DFT results

Task: estimate the RPBE//r²SCAN+rVV10 result for the reaction Al(OiPr)2* + F* → Al vacancy + AlF(OiPr)2(g) at a top Al atom (originally bonded to 5 F) on five-coordinate site of α-AlF3(01-12) (1.92 nm² cell) (remark: not checked against measurements; a state may be metastable).
Answer: etch product desorption energy 2.10 eV

Task: estimate the ωB97M-V//r²SCAN+rVV10 result for the reaction Zr(dmae)3* + F* → Zr vacancy + ZrF(dmae)3(g) (dmae = 2-dimethylaminoethoxide) at a top Zr atom (originally bonded to 6 F) on (100) crystal plane of beta-phase ZrF4, as a surface (1.54 nm² cell) (remark: not checked against measurements; a state may be metastable).
Answer: etch product desorption energy 4.37 eV

Q: What does HSE06-D3(BJ)//r²SCAN+rVV10 give for the reaction La(OH)* + 2 Cl* → La vacancy + LaCl2(OH)(g) at a top La atom (originally bonded to 8 Cl) on (10-10) facet of LaCl3 (1.96 nm² cell) (remark: not checked against measurements)?
A: The etch product desorption energy is 5.18 eV.

Q: What does r²SCAN+rVV10 give for the reaction Zr(OCH3)* + 3 F* → Zr vacancy + ZrF3(OCH3)(g) at a top Zr atom (originally bonded to 6 F; already out on the surface, 6.4 Å from its lattice site) on fluorinated monoclinic ZrO2(-111), with 18.0 F per nm² (in a rebuilt form of the surface, 1.33 nm² cell) (remark: not checked against measurements; includes a rearrangement of the surface; the surface has many rebuilt forms, and lower ones may exist; the surface is metastable, as it has a lower form)?
A: The etch product desorption energy is 2.90 eV.

Q: What does ωB97M-V//r²SCAN+rVV10 give for the reaction Sn(OH)3* + F* → Sn vacancy + SnF(OH)3(g) at a top Sn atom (originally bonded to 6 F) on (001) facet of SnF4 (1.65 nm² cell) (remark: not checked against measurements)?
A: The etch product desorption energy is 5.20 eV.

Task: estimate the RPBE//r²SCAN+rVV10 result for the reaction Ga(acnac)2* + F* → Ga vacancy + GaF(acnac)2(g) (acnac = 4-iminopent-2-en-2-olate) at a top Ga atom (originally bonded to 5 F) on GaF3(01-12) at its fivefold site (2.01 nm² cell) (remark: not checked against measurements; a state may be metastable).
Answer: etch product desorption energy -0.21 eV

Task: estimate the HSE06-D3(BJ)//r²SCAN+rVV10 result for the reaction Al(CH3COO)3* → Al vacancy + Al(CH3COO)3(g) at a top Al atom (originally bonded to 3 F and 3 O) on fluorinated α-Al2O3(0001) with 10.2×10¹⁴ F/cm² (in a rebuilt form of the surface, 1.37 nm² cell) (remark: not checked against measurements; the surface has many rebuilt forms, and lower ones may exist).
Answer: etch product desorption energy 6.07 eV